Simulation summary

compound	space group	system	method	remark	result
monoclinic ZrO2	P2_1/c	N incorporated on the O sublattice next to Ga incorporated on the Zr sublattice, net charge +4, oxygen site of coordination number 3, defect symmetry C1	RPBE at r2SCAN's lattice	the structure may be metastable in r2SCAN	average distance between the defect N atom and 2 neighboring O atoms 1.255 Å
bixbyite In2O3	Ia-3	N on O's site next to Zn on In's site, charge +4, C1 symmetry	PBEsol at r2SCAN's lattice	the defect has a further local mode, which wasn't calculated	average distance between the defect N atom and 2 neighboring O atoms 1.254 Å
HfZrO4	Pc	N on O's site next to Y on Hf's site, polar orthorhombic phase, Hf and Zr in alternate (001) planes, charge +2, at a 3-fold site of O, C1 symmetry	r2SCAN	-	average distance between the defect N atom and 2 neighboring O atoms 1.466 Å; total spin moment m_spin 0 μ_B